Task: estimate the r²SCAN result for the Ti-Au-Sn compound Ti6AuSn [Pm-3, No. 200].
Answer: volume 17 Å^3/atom